{"formula": "Sn4C3Ge", "sg": "P3m1, no. 156", "case": "under an applied pressure of 4 GPa", "xc": "rev-vdW-DF2", "calculated E_gap [eV]": 0.00}
{"formula": "MgZnGe2O6", "sg": "Cm", "xc": "HSE06@PBE", "calculated E_gap [eV]": 3.86}
{"formula": "Pb2CdS2Se", "sg": "P3m1", "xc": "HSEsol", "calculated E_gap [eV]": 1.02}
{"formula": "AlSb", "sg": "Pmmn, no. 59", "case": "(100) in-plane biaxial strain of +0.8%", "xc": "r2SCAN", "remark": "doubtful", "calculated E_gap [eV]": 0.00, "experiment": "unstrained AlSb (zincblende, F-43m): band gap = 1.6 eV (0 K)"}